Computed values

| compound | space group | method | remark | energy of mixing from ThSiO4 and HfSiO4 in the I41/amd structure [meV/atom] |
|---|---|---|---|---|
| HfThSi2O8 | I-4m2 | r2SCAN | doubtful | 67.54 |